Compound, Case, Functional, Result
second intermediate in the aqueous cleavage of the Si-Si bond of SiH2(OH)-Si(SiH3)2GeH3 (a cluster model of SiGe) by HF2⁻, "3 further explicit waters, etchant at 1 mol/L, associative path; at this point: with the bond broken and a new group on the center", B3LYP-D4/C-PCM, Si-Si distance (bond to the leaving group) 4.776 Å; Si-F distance (new bond) 1.631 Å; angle between the new bond and the bond to the leaving group 144 degrees
first intermediate in the aqueous cleavage of the Si-Si bond of Si(SiH3)F2-SiH3 (a cluster model of silicon) by OH⁻, "no further explicit waters, etchant at 1 mol/L, associative path; at this point: adduct", B3LYP-D4/C-PCM, Si-Si distance (bond to the leaving group) 2.360 Å; Si-O distance (new bond) 1.695 Å; angle between the new bond and the bond to the leaving group 119 degrees
first transition state in the aqueous oxidation of the Si-Si bond of SiH(SiH3)(OH)-SiH3 (a cluster model of silicon) by peracetic acid with HF, "3 further explicit waters, etchant at 1 mol/L, its parts already together, multistep oxidation; at this point: Si-O forms and H transfer", B3LYP-D4/C-PCM, Si-Si distance (bond to the leaving group) 2.349 Å; magnitude of the imaginary frequency 102 cm-1; Si-O distance (forming bond) 2.082 Å; angle between the forming bond and the bond to the leaving group 87 degrees
the intermediate in the aqueous oxidation of the Si-Si bond of SiH2F-SiH3 (a cluster model of silicon) by H2O2 with F⁻, "3 further explicit waters, etchant at 1 mol/L, its parts already together, multistep oxidation; at this point: adduct", B3LYP-D4/C-PCM, Si-Si distance (bond to the leaving group) 2.355 Å; Si-O distance (new bond) 1.965 Å; angle between the new bond and the bond to the leaving group 90 degrees
reactant complex of the gas-phase oxidative addition Cu(acac) + Si2H6 → Cu(SiH3)2(acac), singlet; acac: acetylacetonate, ωB97X-D3(BJ), Si-Si distance (bond that the reaction breaks) 2.34 Å; Si-Si Mayer bond order (bond that the reaction breaks) 0.89; Cu-Si distance (shorter bond that the reaction forms) 2.34 Å; Cu-Si Mayer bond order (shorter bond that the reaction forms) 0.53; Cu-Si distance (longer bond that the reaction forms) 2.90 Å; Cu-Si Mayer bond order (longer bond that the reaction forms) 0.10